BaAg2O2 (I41/amd) / PBEsol, with the gap widened to HSE06's / high-frequency dielectric constant with the band gap corrected to the HSE06 value: 5.1 / total (electronic + ionic) dielectric constant with the gap shifted to that of HSE06: 19.3
tetragonal dihafnium silicide (I4/mcm, tetragonal) / r²SCAN, from the optical spectrum / plasma frequency ω_p of the free electrons: 3.61 eV
monoclinic Fe3 Ir8 (C2/m, monoclinic) / DFT-r2SCAN / average volume per atom: 13.7 Å^3/atom
orthorhombic Ca2 Se4 Si1 (Pnma, orthorhombic) / DFT-HSE06 (remark: without LO-TO splitting) / highest Γ-point phonon frequency: 449 cm^-1
tetragonal Ga1 Mn1 Ni2 (I4/mmm, tetragonal), (100) surface plane / DFT-r2SCAN / work function Φ: 4.55 eV
monoclinic Au1 Pd1 Se4 (P2/m, monoclinic) / DFT-r2SCAN / crystallographic density D_x: 7.57 g/cm³ / ΔE vs. competing phases: 4 meV atom⁻¹ / cohesive energy (E_coh): 3.14 eV atom⁻¹ / DOS(E_F): 0.43 per eV per atom
Ca4LaTe5 (I4/m) / r²SCAN+rVV10 / rigidity modulus: 27 GPa / Young's modulus of elasticity: 68 GPa
L21 Rh2MnAl / DFT-r2SCAN / ⟨σ_abs⟩/V over the 400–700 nm band for a small sphere in H₂O: 14.6 μm² per μm³
hexagonal Ni3 Zn4 (P63/m, hexagonal) / DFT-r2SCAN / formation enthalpy: -0.17 eV atom⁻¹
B1 magnesium selenide / DFT-r2SCAN / BTE-calculated LTC along the a axis at 300 K using r2SCAN: 10.69 W/m·K / b-axis lattice thermal conductivity at 300 K from the Boltzmann transport equation with r2SCAN: 10.69 W/m·K / lattice thermal conductivity along the c axis at 300 K (BTE, r2SCAN): 10.69 W/m·K / κ-weighted median phonon MFP (r2SCAN, BTE, 300 K): 85.4 nm / isotopically pure average lattice thermal conductivity at 300 K (r2SCAN, BTE): 11.05 W/m·K / τ_4ph⁻¹/τ_tot⁻¹ for heat-carrying modes (r2SCAN-BTE, T = 300 K): 20.8 %
orthorhombic Cl1 Cs3 S1 (Pnma, orthorhombic), (100) surface plane / DFT-r2SCAN / surface energy σ: 0.15 J/m²
orthorhombic C2 Ga1 Ta4 (Cmcm, orthorhombic) / DFT-r2SCAN / formation enthalpy: -0.57 eV atom⁻¹